First-principles data

| Compound | Symmetry | Case | Method | Density of electronic states g(E) within roughly 0.2 eV on either side of the Fermi level [states/eV per atom] |
|---|---|---|---|---|
| IrPt2(10-10) | P-3m1, No. 164 | 21.5 Å film | DFT-LDA | 1.485 |